Relaxed structures from a DFT study of these cases:
- a 2-atom Nb cluster on bare GaN(10-10)
- a single Nb adatom on bare GaN(10-10)
- a 3-atom Nb cluster on bare GaN(10-10)
- a 4-atom Nb cluster on bare GaN(10-10)
- a 5-atom Nb cluster on bare GaN(10-10)
- a 6-atom Nb cluster on bare GaN(10-10)

They can include metastable forms and reference structures, such as a clean host or a free molecule. Learned potentials proposed many of the starting structures, and made any amorphous part.

A slab (Ga48N48Nb5, net moment 1 μB), relaxed in r2SCAN+rVV10 with the first 48 atoms held:
101
Lattice="10.8451 0 0 -4.9375 9.0948 0 0 0 27.6" pbc="T T F"
N 8.517 0.959 2
N 0.464 2.475 2
N 3.256 3.991 2
N 6.048 5.507 2
N -2.005 7.022 2
N 0.787 8.538 2
Ga 1.319 0.9 2.248
Ga 4.111 2.416 2.248
Ga 6.903 3.932 2.248
Ga -1.15 5.448 2.248
Ga 1.642 6.964 2.248
Ga 4.434 8.479 2.248
Ga 6.825 0.746 2.797
Ga -1.228 2.262 2.797
Ga 1.564 3.778 2.797
Ga 4.356 5.293 2.797
Ga -3.697 6.809 2.797
Ga -0.904 8.325 2.797
N 3.105 0.939 2.882
N 5.898 2.455 2.882
N -2.156 3.97 2.882
N 0.637 5.486 2.882
N 3.429 7.002 2.882
N -4.624 8.518 2.882
N 7.118 0.207 4.729
N -0.935 1.723 4.729
N 1.857 3.238 4.729
N 4.649 4.754 4.729
N -3.404 6.27 4.729
N -0.612 7.786 4.729
Ga -0.011 0.02 4.779
Ga 2.781 1.536 4.779
Ga 5.573 3.052 4.779
Ga -2.48 4.567 4.779
Ga 0.312 6.083 4.779
Ga 3.105 7.599 4.779
N 1.699 0.199 5.649
Ga 8.215 1.514 5.622
N 4.491 1.715 5.649
Ga 0.162 3.03 5.622
N 7.284 3.231 5.649
Ga 2.955 4.546 5.622
N -0.77 4.747 5.649
Ga 5.747 6.062 5.622
N 2.023 6.263 5.649
Ga -2.306 7.578 5.622
N 4.815 7.778 5.649
Ga 0.486 9.093 5.622
Ga 1.377 0.751 7.518
N 8.524 0.96 7.466
Ga 4.154 2.283 7.475
N 0.462 2.481 7.508
Ga 6.991 3.823 7.475
N 3.248 4.001 7.474
Ga -1.057 5.317 7.518
N 6.044 5.519 7.474
Ga 1.699 6.821 7.479
N -2.009 7.028 7.508
Ga 4.523 8.354 7.479
N 0.782 8.532 7.466
Ga 6.798 0.797 8.327
N 5.883 2.482 8.285
N 3.42 7.019 8.345
N 3.09 0.952 8.395
Ga 9.59 2.261 8.405
Ga 1.578 3.814 8.412
N -2.158 3.99 8.395
Ga 4.35 5.306 8.412
Ga 7.11 6.818 8.412
Ga -0.89 8.348 8.406
N 0.649 5.53 8.457
N 6.177 8.531 8.457
N 7.087 0.263 10.137
Ga 5.586 3.028 10.097
Ga 3.05 7.7 10.062
N 4.674 4.709 10.183
Ga 2.727 1.468 10.261
N 9.884 1.668 10.302
N 1.884 3.224 10.278
Ga -2.393 4.576 10.261
N 7.438 6.239 10.278
N -0.552 7.778 10.302
Ga 0.364 6.053 10.369
Ga 5.893 9.055 10.369
Ga 0.102 3.127 10.9
Ga -2.355 7.681 10.9
N 4.481 1.742 11.002
N 7.267 3.254 11.002
N 1.691 0.159 11.159
N -0.731 4.732 11.159
Ga 5.481 0.018 11.261
Ga 8.168 1.476 11.261
N 2.095 6.419 11.266
N 4.644 7.803 11.266
Ga 3.168 4.254 11.419
Ga 5.876 5.723 11.419
Nb 3.565 6.75 12.443
Nb 4.733 2.004 12.989
Nb 6.91 3.186 12.989
Nb 7.009 0.407 13.538
Nb 6.264 1.78 15.269

A slab (Ga48N48Nb5, net moment 2 μB), relaxed in PBEsol with the first 48 atoms held:
101
Lattice="10.8451 0 0 -4.9375 9.0948 0 0 0 27.6" pbc="T T F"
N 8.517 0.959 2
N 0.464 2.475 2
N 3.256 3.991 2
N 6.048 5.507 2
N -2.005 7.022 2
N 0.787 8.538 2
Ga 1.319 0.9 2.248
Ga 4.111 2.416 2.248
Ga 6.903 3.932 2.248
Ga -1.15 5.448 2.248
Ga 1.642 6.964 2.248
Ga 4.434 8.479 2.248
Ga 6.825 0.746 2.797
Ga -1.228 2.262 2.797
Ga 1.564 3.778 2.797
Ga 4.356 5.293 2.797
Ga -3.697 6.809 2.797
Ga -0.904 8.325 2.797
N 3.105 0.939 2.882
N 5.898 2.455 2.882
N -2.156 3.97 2.882
N 0.637 5.486 2.882
N 3.429 7.002 2.882
N -4.624 8.518 2.882
N 7.118 0.207 4.729
N -0.935 1.723 4.729
N 1.857 3.238 4.729
N 4.649 4.754 4.729
N -3.404 6.27 4.729
N -0.612 7.786 4.729
Ga -0.011 0.02 4.779
Ga 2.781 1.536 4.779
Ga 5.573 3.052 4.779
Ga -2.48 4.567 4.779
Ga 0.312 6.083 4.779
Ga 3.105 7.599 4.779
N 1.699 0.199 5.649
Ga 8.215 1.514 5.622
N 4.491 1.715 5.649
Ga 0.162 3.03 5.622
N 7.284 3.231 5.649
Ga 2.955 4.546 5.622
N -0.77 4.747 5.649
Ga 5.747 6.062 5.622
N 2.023 6.263 5.649
Ga -2.306 7.578 5.622
N 4.815 7.778 5.649
Ga 0.486 9.093 5.622
Ga 1.402 0.772 7.484
N 8.509 0.957 7.465
Ga 4.182 2.278 7.511
N 0.47 2.481 7.465
Ga 6.957 3.801 7.485
N 3.252 3.999 7.508
Ga -1.07 5.332 7.485
N 6.049 5.516 7.487
Ga 1.719 6.829 7.511
N -2.014 7.027 7.488
Ga 4.496 8.339 7.484
N 0.783 8.546 7.508
Ga -1.248 2.299 8.347
N -2.173 4.003 8.342
N -4.627 8.523 8.328
Ga 6.838 0.777 8.408
N 3.084 0.957 8.425
N 5.888 2.482 8.419
Ga 1.531 3.784 8.408
Ga 4.373 5.324 8.418
N 0.619 5.509 8.419
Ga -3.703 6.821 8.445
N 3.425 7.029 8.425
Ga -0.939 8.327 8.418
Ga -0.004 0.007 10.12
N -0.924 1.702 10.114
Ga -2.479 4.566 10.161
N 7.169 0.193 10.292
Ga 2.841 1.515 10.301
Ga 5.537 3.011 10.29
N 1.841 3.188 10.292
N 4.686 4.758 10.3
Ga 0.366 6.092 10.29
N -3.398 6.261 10.283
Ga 3.09 7.538 10.302
N -0.635 7.756 10.3
Ga 5.372 0.107 10.897
Ga 2.892 4.648 10.897
N 1.629 0.208 11.115
N 7.325 3.196 11.051
N -0.763 4.693 11.051
N 4.846 7.842 11.115
N 4.506 1.697 11.184
N 2.03 6.24 11.184
Ga 8.389 1.389 11.291
Ga 0.173 2.817 11.291
Ga 5.866 5.943 11.482
Ga -2.271 7.414 11.482
Nb 7.544 3.449 12.938
Nb -1.094 4.647 12.938
Nb 1.177 0.429 12.977
Nb 4.905 8.343 12.977
Nb -1.063 1.96 13.586

A slab (Ga48N48Nb5, net moment 2 μB), relaxed in rev-vdW-DF2 with the first 48 atoms held:
101
Lattice="10.8451 0 0 -4.9375 9.0948 0 0 0 27.6" pbc="T T F"
N 8.517 0.959 2
N 0.464 2.475 2
N 3.256 3.991 2
N 6.048 5.507 2
N -2.005 7.022 2
N 0.787 8.538 2
Ga 1.319 0.9 2.248
Ga 4.111 2.416 2.248
Ga 6.903 3.932 2.248
Ga -1.15 5.448 2.248
Ga 1.642 6.964 2.248
Ga 4.434 8.479 2.248
Ga 6.825 0.746 2.797
Ga -1.228 2.262 2.797
Ga 1.564 3.778 2.797
Ga 4.356 5.293 2.797
Ga -3.697 6.809 2.797
Ga -0.904 8.325 2.797
N 3.105 0.939 2.882
N 5.898 2.455 2.882
N -2.156 3.97 2.882
N 0.637 5.486 2.882
N 3.429 7.002 2.882
N -4.624 8.518 2.882
N 7.118 0.207 4.729
N -0.935 1.723 4.729
N 1.857 3.238 4.729
N 4.649 4.754 4.729
N -3.404 6.27 4.729
N -0.612 7.786 4.729
Ga -0.011 0.02 4.779
Ga 2.781 1.536 4.779
Ga 5.573 3.052 4.779
Ga -2.48 4.567 4.779
Ga 0.312 6.083 4.779
Ga 3.105 7.599 4.779
N 1.699 0.199 5.649
Ga 8.215 1.514 5.622
N 4.491 1.715 5.649
Ga 0.162 3.03 5.622
N 7.284 3.231 5.649
Ga 2.955 4.546 5.622
N -0.77 4.747 5.649
Ga 5.747 6.062 5.622
N 2.023 6.263 5.649
Ga -2.306 7.578 5.622
N 4.815 7.778 5.649
Ga 0.486 9.093 5.622
Ga 1.404 0.769 7.502
N 8.509 0.958 7.48
Ga 4.183 2.275 7.53
N 0.469 2.481 7.48
Ga 6.958 3.797 7.501
N 3.252 3.999 7.523
Ga -1.067 5.329 7.501
N 6.049 5.517 7.502
Ga 1.721 6.826 7.53
N -2.014 7.027 7.502
Ga 4.498 8.336 7.502
N 0.782 8.547 7.523
Ga 6.841 0.772 8.442
Ga -1.243 2.29 8.387
Ga 1.534 3.779 8.442
N -2.171 4 8.371
N -4.628 8.524 8.365
N 3.083 0.958 8.464
N 5.888 2.481 8.455
Ga 4.374 5.32 8.451
N 0.619 5.509 8.455
Ga -3.701 6.817 8.481
N 3.425 7.031 8.464
Ga -0.936 8.325 8.451
Ga 0 -0.001 10.171
N -0.925 1.704 10.17
Ga -2.478 4.565 10.195
N 7.171 0.198 10.341
Ga 5.537 3.009 10.337
N 1.835 3.189 10.341
N 4.683 4.759 10.344
Ga 0.368 6.09 10.338
N -3.4 6.264 10.332
N -0.635 7.76 10.344
Ga 2.837 1.509 10.357
Ga 3.097 7.538 10.357
Ga 5.376 0.102 10.981
Ga 2.894 4.643 10.981
N 7.323 3.211 11.122
N -0.774 4.702 11.122
N 1.621 0.213 11.202
N 4.846 7.851 11.202
N 4.502 1.703 11.259
N 2.027 6.247 11.259
Ga 8.388 1.392 11.369
Ga 0.171 2.819 11.369
Ga 5.869 5.926 11.564
Ga -2.259 7.401 11.564
Nb 7.52 3.479 13.02
Nb -1.106 4.683 13.021
Nb 1.178 0.441 13.079
Nb 4.895 8.348 13.079
Nb -1.071 1.975 13.687

A slab (Ga48N48Nb5, net moment 1 μB), relaxed in PBEsol with the first 48 atoms held:
101
Lattice="10.8451 0 0 -4.9375 9.0948 0 0 0 27.6" pbc="T T F"
N 8.517 0.959 2
N 0.464 2.475 2
N 3.256 3.991 2
N 6.048 5.507 2
N -2.005 7.022 2
N 0.787 8.538 2
Ga 1.319 0.9 2.248
Ga 4.111 2.416 2.248
Ga 6.903 3.932 2.248
Ga -1.15 5.448 2.248
Ga 1.642 6.964 2.248
Ga 4.434 8.479 2.248
Ga 6.825 0.746 2.797
Ga -1.228 2.262 2.797
Ga 1.564 3.778 2.797
Ga 4.356 5.293 2.797
Ga -3.697 6.809 2.797
Ga -0.904 8.325 2.797
N 3.105 0.939 2.882
N 5.898 2.455 2.882
N -2.156 3.97 2.882
N 0.637 5.486 2.882
N 3.429 7.002 2.882
N -4.624 8.518 2.882
N 7.118 0.207 4.729
N -0.935 1.723 4.729
N 1.857 3.238 4.729
N 4.649 4.754 4.729
N -3.404 6.27 4.729
N -0.612 7.786 4.729
Ga -0.011 0.02 4.779
Ga 2.781 1.536 4.779
Ga 5.573 3.052 4.779
Ga -2.48 4.567 4.779
Ga 0.312 6.083 4.779
Ga 3.105 7.599 4.779
N 1.699 0.199 5.649
Ga 8.215 1.514 5.622
N 4.491 1.715 5.649
Ga 0.162 3.03 5.622
N 7.284 3.231 5.649
Ga 2.955 4.546 5.622
N -0.77 4.747 5.649
Ga 5.747 6.062 5.622
N 2.023 6.263 5.649
Ga -2.306 7.578 5.622
N 4.815 7.778 5.649
Ga 0.486 9.093 5.622
Ga 1.377 0.751 7.523
N 8.527 0.96 7.467
Ga 4.153 2.284 7.479
N 0.464 2.483 7.511
Ga 6.991 3.825 7.479
N 3.248 4.003 7.477
Ga -1.056 5.318 7.523
N 6.042 5.52 7.477
Ga 1.701 6.82 7.485
N -2.011 7.027 7.511
Ga 4.523 8.351 7.485
N 0.781 8.53 7.467
Ga 6.798 0.796 8.322
N 5.884 2.48 8.289
N 3.089 0.953 8.404
Ga 9.592 2.264 8.411
Ga 1.581 3.813 8.425
N -2.159 3.992 8.404
Ga 4.35 5.304 8.422
Ga 7.11 6.814 8.425
N 3.419 7.019 8.364
Ga -0.893 8.347 8.411
N 0.651 5.53 8.467
N 6.176 8.53 8.467
N 7.081 0.274 10.137
Ga 5.591 3.019 10.108
Ga 3.045 7.71 10.082
N 4.679 4.699 10.187
Ga 2.721 1.467 10.273
N 9.887 1.672 10.307
N 1.892 3.229 10.297
Ga -2.389 4.58 10.273
N 7.43 6.236 10.297
N -0.557 7.778 10.307
Ga 0.367 6.056 10.379
Ga 5.89 9.054 10.379
Ga 0.105 3.135 10.905
Ga -2.363 7.683 10.905
N 4.472 1.749 11.026
N 7.266 3.266 11.026
N 1.684 0.161 11.179
N -0.729 4.739 11.179
Ga 5.474 0.017 11.257
Ga 8.172 1.482 11.257
N 2.076 6.461 11.312
N 4.62 7.842 11.312
Ga 3.207 4.231 11.454
Ga 5.874 5.679 11.454
Nb 3.567 6.747 12.45
Nb 4.758 1.968 13.007
Nb 6.926 3.144 13.007
Nb 7.029 0.37 13.473
Nb 6.309 1.698 15.24

A slab (Ga48N48Nb5, net moment 1 μB), relaxed in rev-vdW-DF2 with the first 48 atoms held:
101
Lattice="10.8451 0 0 -4.9375 9.0948 0 0 0 27.6" pbc="T T F"
N 8.517 0.959 2
N 0.464 2.475 2
N 3.256 3.991 2
N 6.048 5.507 2
N -2.005 7.022 2
N 0.787 8.538 2
Ga 1.319 0.9 2.248
Ga 4.111 2.416 2.248
Ga 6.903 3.932 2.248
Ga -1.15 5.448 2.248
Ga 1.642 6.964 2.248
Ga 4.434 8.479 2.248
Ga 6.825 0.746 2.797
Ga -1.228 2.262 2.797
Ga 1.564 3.778 2.797
Ga 4.356 5.293 2.797
Ga -3.697 6.809 2.797
Ga -0.904 8.325 2.797
N 3.105 0.939 2.882
N 5.898 2.455 2.882
N -2.156 3.97 2.882
N 0.637 5.486 2.882
N 3.429 7.002 2.882
N -4.624 8.518 2.882
N 7.118 0.207 4.729
N -0.935 1.723 4.729
N 1.857 3.238 4.729
N 4.649 4.754 4.729
N -3.404 6.27 4.729
N -0.612 7.786 4.729
Ga -0.011 0.02 4.779
Ga 2.781 1.536 4.779
Ga 5.573 3.052 4.779
Ga -2.48 4.567 4.779
Ga 0.312 6.083 4.779
Ga 3.105 7.599 4.779
N 1.699 0.199 5.649
Ga 8.215 1.514 5.622
N 4.491 1.715 5.649
Ga 0.162 3.03 5.622
N 7.284 3.231 5.649
Ga 2.955 4.546 5.622
N -0.77 4.747 5.649
Ga 5.747 6.062 5.622
N 2.023 6.263 5.649
Ga -2.306 7.578 5.622
N 4.815 7.778 5.649
Ga 0.486 9.093 5.622
Ga 1.379 0.748 7.542
N 8.527 0.96 7.482
Ga 4.155 2.281 7.495
N 0.463 2.483 7.526
Ga 6.993 3.821 7.495
N 3.248 4.004 7.493
Ga -1.055 5.314 7.542
N 6.041 5.52 7.493
Ga 1.703 6.815 7.503
N -2.011 7.027 7.526
Ga 4.526 8.348 7.503
N 0.781 8.53 7.482
N 5.884 2.48 8.325
Ga 6.801 0.789 8.361
N 3.091 0.952 8.441
Ga 9.595 2.258 8.444
N -2.159 3.99 8.441
N 3.421 7.017 8.396
Ga -0.89 8.341 8.444
Ga 1.582 3.808 8.458
Ga 4.354 5.297 8.464
N 0.649 5.53 8.504
Ga 7.113 6.811 8.458
N 6.177 8.531 8.504
Ga 3.051 7.697 10.128
N 7.084 0.27 10.189
Ga 5.591 3.02 10.153
N 4.675 4.707 10.248
Ga 2.729 1.465 10.322
N 1.89 3.229 10.341
Ga -2.391 4.573 10.322
N 7.431 6.237 10.341
N 9.885 1.672 10.354
Ga 0.366 6.051 10.432
N -0.556 7.779 10.354
Ga 5.895 9.053 10.432
Ga 0.109 3.126 10.991
Ga -2.358 7.675 10.991
N 4.477 1.754 11.101
N 7.259 3.264 11.101
Ga 5.482 0.006 11.337
N 1.686 0.166 11.258
Ga 8.177 1.469 11.337
N -0.735 4.74 11.257
N 2.073 6.462 11.382
N 4.62 7.844 11.382
Ga 3.197 4.222 11.537
Ga 5.886 5.682 11.537
Nb 3.559 6.762 12.535
Nb 4.749 1.97 13.095
Nb 6.93 3.153 13.095
Nb 7.032 0.365 13.582
Nb 6.299 1.717 15.357

A slab (Ga48N48Nb6, net moment 2 μB), relaxed in r2SCAN+rVV10 with the first 48 atoms held:
102
Lattice="10.8451 0 0 -4.9375 9.0948 0 0 0 27.6" pbc="T T F"
N 8.517 0.959 2
N 0.464 2.475 2
N 3.256 3.991 2
N 6.048 5.507 2
N -2.005 7.022 2
N 0.787 8.538 2
Ga 1.319 0.9 2.248
Ga 4.111 2.416 2.248
Ga 6.903 3.932 2.248
Ga -1.15 5.448 2.248
Ga 1.642 6.964 2.248
Ga 4.434 8.479 2.248
Ga 6.825 0.746 2.797
Ga -1.228 2.262 2.797
Ga 1.564 3.778 2.797
Ga 4.356 5.293 2.797
Ga -3.697 6.809 2.797
Ga -0.904 8.325 2.797
N 3.105 0.939 2.882
N 5.898 2.455 2.882
N -2.156 3.97 2.882
N 0.637 5.486 2.882
N 3.429 7.002 2.882
N -4.624 8.518 2.882
N 7.118 0.207 4.729
N -0.935 1.723 4.729
N 1.857 3.238 4.729
N 4.649 4.754 4.729
N -3.404 6.27 4.729
N -0.612 7.786 4.729
Ga -0.011 0.02 4.779
Ga 2.781 1.536 4.779
Ga 5.573 3.052 4.779
Ga -2.48 4.567 4.779
Ga 0.312 6.083 4.779
Ga 3.105 7.599 4.779
N 1.699 0.199 5.649
Ga 8.215 1.514 5.622
N 4.491 1.715 5.649
Ga 0.162 3.03 5.622
N 7.284 3.231 5.649
Ga 2.955 4.546 5.622
N -0.77 4.747 5.649
Ga 5.747 6.062 5.622
N 2.023 6.263 5.649
Ga -2.306 7.578 5.622
N 4.815 7.778 5.649
Ga 0.486 9.093 5.622
Ga 1.399 0.766 7.52
N 8.509 0.96 7.478
Ga 4.166 2.28 7.486
N 0.464 2.479 7.499
Ga 6.975 3.798 7.485
N 3.257 3.999 7.475
Ga -1.082 5.315 7.481
N 6.043 5.505 7.472
Ga 1.707 6.833 7.481
N -2.01 7.035 7.493
Ga 4.517 8.358 7.481
N 0.792 8.547 7.482
N 3.423 7.03 8.348
Ga 6.816 0.769 8.422
N 3.1 0.981 8.439
Ga 9.591 2.257 8.397
N 5.877 2.463 8.354
Ga 1.58 3.803 8.398
N 8.678 3.983 8.378
Ga 4.346 5.317 8.4
N 0.622 5.505 8.373
Ga 7.112 6.822 8.382
Ga -0.898 8.372 8.392
N 6.198 8.538 8.419
Ga 3.119 7.63 10.145
Ga 5.556 3.01 10.161
Ga -2.407 4.578 10.22
N 4.659 4.727 10.203
Ga 0.24 6.054 10.208
N 7.436 6.239 10.243
N 7.134 0.225 10.252
N 9.915 1.672 10.27
N 1.909 3.232 10.28
N -0.594 7.8 10.253
Ga -4.894 9.083 10.306
Ga 2.802 1.493 10.35
Ga 0.117 3.132 10.878
N 2.018 6.248 10.938
Ga -2.369 7.69 10.884
N 7.277 3.24 11.008
N -0.756 4.727 11.126
N 4.793 7.706 11.126
N 1.708 0.179 11.174
N 4.533 1.743 11.249
Ga 3.029 4.522 11.292
Ga 5.823 5.859 11.318
Ga 8.274 1.384 11.384
Ga 0.577 9.013 11.41
Nb 1.89 6.718 12.8
Nb 7.163 3.418 12.917
Nb 4.704 2.749 13.039
Nb 4.315 7.494 13.012
Nb 3.4 4.899 14.007
Nb 5.692 5.273 14.006

A slab (Ga48N48Nb6, net moment 2 μB), relaxed in r2SCAN+rVV10 with the first 48 atoms held:
102
Lattice="10.8451 0 0 -4.9375 9.0948 0 0 0 27.6" pbc="T T F"
N 8.517 0.959 2
N 0.464 2.475 2
N 3.256 3.991 2
N 6.048 5.507 2
N -2.005 7.022 2
N 0.787 8.538 2
Ga 1.319 0.9 2.248
Ga 4.111 2.416 2.248
Ga 6.903 3.932 2.248
Ga -1.15 5.448 2.248
Ga 1.642 6.964 2.248
Ga 4.434 8.479 2.248
Ga 6.825 0.746 2.797
Ga -1.228 2.262 2.797
Ga 1.564 3.778 2.797
Ga 4.356 5.293 2.797
Ga -3.697 6.809 2.797
Ga -0.904 8.325 2.797
N 3.105 0.939 2.882
N 5.898 2.455 2.882
N -2.156 3.97 2.882
N 0.637 5.486 2.882
N 3.429 7.002 2.882
N -4.624 8.518 2.882
N 7.118 0.207 4.729
N -0.935 1.723 4.729
N 1.857 3.238 4.729
N 4.649 4.754 4.729
N -3.404 6.27 4.729
N -0.612 7.786 4.729
Ga -0.011 0.02 4.779
Ga 2.781 1.536 4.779
Ga 5.573 3.052 4.779
Ga -2.48 4.567 4.779
Ga 0.312 6.083 4.779
Ga 3.105 7.599 4.779
N 1.699 0.199 5.649
Ga 8.215 1.514 5.622
N 4.491 1.715 5.649
Ga 0.162 3.03 5.622
N 7.284 3.231 5.649
Ga 2.955 4.546 5.622
N -0.77 4.747 5.649
Ga 5.747 6.062 5.622
N 2.023 6.263 5.649
Ga -2.306 7.578 5.622
N 4.815 7.778 5.649
Ga 0.486 9.093 5.622
Ga 1.397 0.766 7.49
N 8.502 0.964 7.499
Ga 4.188 2.283 7.508
N 0.462 2.469 7.474
Ga 6.966 3.788 7.493
N 3.246 3.994 7.488
Ga -1.069 5.32 7.49
N 6.049 5.508 7.47
Ga 1.725 6.824 7.511
N -1.997 7.029 7.455
Ga 4.489 8.348 7.49
N 0.798 8.54 7.478
Ga -3.697 6.852 8.347
Ga 6.799 0.748 8.41
N 3.087 0.965 8.39
Ga -1.219 2.281 8.386
N 5.898 2.474 8.434
Ga 1.529 3.775 8.405
N 8.679 3.973 8.366
Ga 4.348 5.329 8.358
N 0.628 5.497 8.392
N 3.424 7.047 8.449
Ga -0.917 8.353 8.373
N 6.19 8.545 8.371
N -3.352 6.258 10.138
Ga -2.446 4.555 10.182
N 4.659 4.723 10.209
N -0.573 7.765 10.163
Ga 5.873 9.09 10.211
Ga 2.825 1.508 10.273
N -0.928 1.726 10.262
Ga 5.529 2.984 10.318
N 1.826 3.186 10.268
Ga 0.373 6.082 10.261
N 7.109 0.19 10.352
Ga 3.111 7.56 10.364
Ga 8.163 1.647 10.922
Ga 2.878 4.631 10.872
N 1.683 0.121 11.023
N -0.771 4.749 11.08
Ga 5.821 5.999 11.065
Ga 5.295 0.019 11.202
N 4.471 1.698 11.166
N 7.271 3.283 11.244
N 2.042 6.229 11.159
Ga -2.202 7.447 11.212
N 4.877 7.77 11.233
Ga 0.21 2.942 11.485
Nb 1.535 0.076 12.991
Nb 7.102 4.574 12.953
Nb -1.287 5.174 12.972
Nb 5.494 7.547 13.171
Nb -1.157 7.761 13.691
Nb -3.085 6.765 14.421

A slab (Ga48N48Nb6), relaxed in r2SCAN+rVV10 with the first 48 atoms held:
102
Lattice="10.8451 0 0 -4.9375 9.0948 0 0 0 27.6" pbc="T T F"
N 8.517 0.959 2
N 0.464 2.475 2
N 3.256 3.991 2
N 6.048 5.507 2
N -2.005 7.022 2
N 0.787 8.538 2
Ga 1.319 0.9 2.248
Ga 4.111 2.416 2.248
Ga 6.903 3.932 2.248
Ga -1.15 5.448 2.248
Ga 1.642 6.964 2.248
Ga 4.434 8.479 2.248
Ga 6.825 0.746 2.797
Ga -1.228 2.262 2.797
Ga 1.564 3.778 2.797
Ga 4.356 5.293 2.797
Ga -3.697 6.809 2.797
Ga -0.904 8.325 2.797
N 3.105 0.939 2.882
N 5.898 2.455 2.882
N -2.156 3.97 2.882
N 0.637 5.486 2.882
N 3.429 7.002 2.882
N -4.624 8.518 2.882
N 7.118 0.207 4.729
N -0.935 1.723 4.729
N 1.857 3.238 4.729
N 4.649 4.754 4.729
N -3.404 6.27 4.729
N -0.612 7.786 4.729
Ga -0.011 0.02 4.779
Ga 2.781 1.536 4.779
Ga 5.573 3.052 4.779
Ga -2.48 4.567 4.779
Ga 0.312 6.083 4.779
Ga 3.105 7.599 4.779
N 1.699 0.199 5.649
Ga 8.215 1.514 5.622
N 4.491 1.715 5.649
Ga 0.162 3.03 5.622
N 7.284 3.231 5.649
Ga 2.955 4.546 5.622
N -0.77 4.747 5.649
Ga 5.747 6.062 5.622
N 2.023 6.263 5.649
Ga -2.306 7.578 5.622
N 4.815 7.778 5.649
Ga 0.486 9.093 5.622
Ga 1.374 0.767 7.48
N 8.533 0.97 7.469
Ga 4.175 2.29 7.471
N 0.452 2.479 7.491
Ga 6.993 3.818 7.497
N 3.247 3.993 7.474
Ga -1.064 5.303 7.518
N 6.057 5.526 7.503
Ga 1.701 6.827 7.496
N -2.002 7.013 7.476
Ga 4.505 8.343 7.489
N 0.777 8.539 7.462
Ga 6.808 0.787 8.302
N 3.098 0.94 8.341
Ga -1.242 2.301 8.432
N 5.876 2.492 8.374
Ga 1.539 3.818 8.42
N -2.175 4.007 8.433
Ga 4.331 5.298 8.379
N 0.634 5.526 8.419
Ga -3.653 6.816 8.436
N 3.414 7.017 8.395
Ga -0.914 8.312 8.396
N 6.213 8.513 8.396
N 7.127 0.177 10.113
Ga 2.733 1.603 10.105
Ga 5.599 3.107 10.2
N 1.869 3.279 10.222
Ga 3.111 7.491 10.241
N -0.619 7.654 10.206
Ga 5.866 9.09 10.204
N 9.869 1.658 10.272
N 4.657 4.778 10.256
Ga -2.361 4.519 10.365
Ga 0.331 5.906 10.35
N -3.318 6.266 10.366
Ga 5.733 6.168 10.911
N 1.707 0.219 10.997
N 4.454 1.75 11.019
N 7.286 3.142 11.099
N -0.699 4.601 11.202
N 4.801 7.784 11.185
Nb 0.392 9.082 11.219
Nb 8.094 1.454 11.271
N 2.054 6.239 11.267
Ga 0.266 2.954 11.439
Ga 2.998 4.4 11.467
Ga -2.169 7.513 11.502
Nb 1.605 0.698 12.83
Ga 1.855 7.234 12.923
Nb 3.94 1.948 12.977
Ga 4.457 8.645 13.082
Nb 6.836 0.577 13.672
Nb -0.482 8.601 13.664

A slab (Ga48N48Nb6, net moment 1 μB), relaxed in PBEsol with the first 48 atoms held:
102
Lattice="10.8451 0 0 -4.9375 9.0948 0 0 0 27.6" pbc="T T F"
N 8.517 0.959 2
N 0.464 2.475 2
N 3.256 3.991 2
N 6.048 5.507 2
N -2.005 7.022 2
N 0.787 8.538 2
Ga 1.319 0.9 2.248
Ga 4.111 2.416 2.248
Ga 6.903 3.932 2.248
Ga -1.15 5.448 2.248
Ga 1.642 6.964 2.248
Ga 4.434 8.479 2.248
Ga 6.825 0.746 2.797
Ga -1.228 2.262 2.797
Ga 1.564 3.778 2.797
Ga 4.356 5.293 2.797
Ga -3.697 6.809 2.797
Ga -0.904 8.325 2.797
N 3.105 0.939 2.882
N 5.898 2.455 2.882
N -2.156 3.97 2.882
N 0.637 5.486 2.882
N 3.429 7.002 2.882
N -4.624 8.518 2.882
N 7.118 0.207 4.729
N -0.935 1.723 4.729
N 1.857 3.238 4.729
N 4.649 4.754 4.729
N -3.404 6.27 4.729
N -0.612 7.786 4.729
Ga -0.011 0.02 4.779
Ga 2.781 1.536 4.779
Ga 5.573 3.052 4.779
Ga -2.48 4.567 4.779
Ga 0.312 6.083 4.779
Ga 3.105 7.599 4.779
N 1.699 0.199 5.649
Ga 8.215 1.514 5.622
N 4.491 1.715 5.649
Ga 0.162 3.03 5.622
N 7.284 3.231 5.649
Ga 2.955 4.546 5.622
N -0.77 4.747 5.649
Ga 5.747 6.062 5.622
N 2.023 6.263 5.649
Ga -2.306 7.578 5.622
N 4.815 7.778 5.649
Ga 0.486 9.093 5.622
Ga 1.398 0.765 7.526
N 8.509 0.961 7.481
Ga 4.164 2.279 7.487
N 0.463 2.479 7.504
Ga 6.976 3.798 7.489
N 3.256 4 7.478
Ga -1.079 5.315 7.488
N 6.045 5.505 7.476
Ga 1.706 6.832 7.486
N -2.008 7.035 7.497
Ga 4.518 8.359 7.484
N 0.791 8.548 7.485
Ga 6.817 0.767 8.427
N 3.1 0.981 8.447
Ga 9.592 2.254 8.408
N 5.876 2.462 8.354
Ga 1.579 3.804 8.405
N 8.679 3.982 8.389
Ga 4.345 5.321 8.403
N 0.622 5.507 8.389
Ga 7.114 6.823 8.389
N 3.423 7.032 8.35
Ga -0.897 8.371 8.403
N 6.196 8.539 8.431
Ga 5.549 3.01 10.16
Ga -2.401 4.58 10.233
N 4.659 4.731 10.209
Ga 0.248 6.057 10.234
Ga 3.131 7.631 10.158
N 7.134 0.226 10.261
N 9.909 1.667 10.29
N 1.91 3.234 10.289
N 7.438 6.241 10.255
N -0.587 7.805 10.269
Ga -4.898 9.073 10.327
Ga 2.805 1.493 10.362
Ga 0.115 3.132 10.883
Ga -2.368 7.699 10.886
N 7.263 3.249 11.013
N 2.028 6.259 10.958
N 1.707 0.184 11.195
N -0.755 4.729 11.153
N 4.789 7.704 11.156
N 4.535 1.751 11.264
Ga 3.035 4.515 11.302
Ga 5.825 5.86 11.324
Ga 8.261 1.386 11.397
Ga 0.592 9.009 11.434
Nb 1.919 6.69 12.829
Nb 7.169 3.419 12.913
Nb 4.75 2.763 13.034
Nb 4.299 7.41 13.041
Nb 3.425 4.802 14.004
Nb 5.688 5.281 14.005
